DFT results

* LaAg2In in Fm-3m: r2SCAN net magnetic moment 0.00 μB/atom
* Ta₂ReCoP₂ in No. 26: r2SCAN net magnetic moment 0.00 μB/atom
* FeMoCl₆ in No. 148: r2SCAN+U+rVV10 net magnetic moment 0.25 μB/atom
* CoCrO(PO₄) in No. 91: r2SCAN+U net magnetic moment 0.00 μB/atom
* CaLaNiO₄ in No. 107: r2SCAN+U (remark: the magnetic order is undecided) net magnetic moment 0.14 μB/atom
* NaIn₂GaF₆ in No. 225: PBE net magnetic moment 0.00 μB/atom
* Rb2CuCrCl6 in Fm-3m: PBE net magnetic moment 0.00 μB/atom
* CsLiHg2S3 in R3m: r2SCAN+rVV10 net magnetic moment 0.00 μB/atom